Calculated properties

Calculations on YMn3In9 (C2/m) with r2SCAN yield a net spin moment of 0.82 μB/atom. With PBEsol, we obtain for monoclinic MnPdSb4 (P2/m) (udud magnetic order) a net spin moment of 0.00 μB/atom. Calculations on rhombohedral CaRuPb2O6 (R-3) (ε_[1-100] = +3%, uniaxial) with PBEsol yield a net spin moment of 0.15 μB/atom. Calculations on GeV2C2Sn (I-4m2) with HSE06 yield a net spin moment of 0.62 μB/atom. Calculations on tetragonal Ni5AuIn2 (I4/mmm) with optB88-vdW yield a net spin moment of 0.04 μB/atom. With PBEsol, we obtain for tetragonal rutile vanadium(IV) oxide ([110] axis strained by -2.25%, remaining dimensions unchanged) a net spin moment of 0.33 μB/atom. Calculations on cubic Cs2NpI6 (Fm-3m) with sX-LDA yield a net spin moment of 0.33 μB/atom. Calculations on orthorhombic BaPrAlO4 (Cmcm) with HSE06 yield a net spin moment of 0.29 μB/atom. With HSE06, we obtain for rhombohedral TiRhCoGe (R3m) (biaxial ε_∥ = -1.6%, (0001) plane) a net spin moment of 0.00 μB/atom. Calculations on trigonal SrFeCr2O8 (P-3m1) (ε_[11-20] = -2%, uniaxial) with PBEsol yield a net spin moment of 0.33 μB/atom. Calculations on B2 CoFe with HSE06 yield a net spin moment of 2.47 μB/atom. Experimentally, it has a saturation moment per atom of 2.35 μB (CuZn type, 0 K, ordered state). With HISS, we obtain for hexagonal CsPuCO5 (P6_3/mmc) a net spin moment of 0.38 μB/atom. Calculations on ZrVSnSe6 (P3m1) with MGGAC yield a net spin moment of 0.11 μB/atom. Calculations on rhombohedral Co4NiAg3 (R-3m) (same cell size and shape as Co4NiCu3) with TM yield a net spin moment of 0.87 μB/atom. Calculations on rhombohedral CoPd5 (R32) (-3% biaxial strain parallel to (0001), zero out-of-plane strain) with LDA yield a net spin moment of 0.61 μB/atom. With PBEsol, we obtain for Cr2VNb2N5 (P1) (remark: doubtful) a net spin moment of 0.37 μB/atom. With r2SCAN, we obtain for rhombohedral NiGaSi2O6 (R3) a net spin moment of 0.11 μB/atom. With HSE06, we obtain for orthorhombic Fe2PdAl2B2 (Cmmm) (-2.4% biaxial strain parallel to (001), zero out-of-plane strain) a net spin moment of 0.53 μB/atom. Calculations on cubic InFeIr2 (Fm-3m) (same cell size and shape as MgFeIr2) with HSE06 yield a net spin moment of 1.19 μB/atom. Calculations on tetragonal InMn2Rh3 (P4/mmm) (ε_[001] = -0.8%, uniaxial) with LAK yield a net spin moment of 1.55 μB/atom. Calculations on MnCu3Te4 (P-42m) (on the lattice of MnFe3Te4) with LDA yield a net spin moment of 0.27 μB/atom. Calculations on monoclinic Mn4Fe8NiPt (C2) with PBEsol (remark: doubtful) yield a net spin moment of 0.55 μB/atom. Calculations on Co2Ir (I4/mcm) with PBEsol yield a net spin moment of 1.17 μB/atom. Calculations on Fe2CoPd8 (C2/m) (on the lattice of Fe2CoNi8) with PBEsol yield a net spin moment of 0.84 μB/atom.